DFT results

Ba2CaHf2ZrO9 in Amm2
functional: SevenNet-l3i5 (machine-learned potential)
heat of formation: -3.29 eV/atom